| compound | space group | system | theory | work function Φ [eV] |
|---|---|---|---|---|
| Sn₃Ce(100) surface | Pm3̄m, No. 221 | half a plane of CeSn termination above 2 Sn | r²SCAN | 2.9 |